Simulation summary

| compound | system | functional | remark | relative Gibbs energy of TS1 (Si-F formation, 25 °C, separated reactants taken as zero) [kJ mol⁻¹] |
|---|---|---|---|---|
| wet-etch step in which aqueous F⁻ breaks the Si-O bond of SiH(OSiH3)2-OSiH3 (a cluster representing HSQ) | 3 further explicit waters, etchant at 1 mol/L, associative path | ωB97M-V/SMD//B3LYP-D4 | this method missed its lab check; in ωB97M-V/SMD it lies below a neighboring minimum, so is no barrier from that side | 35.9 |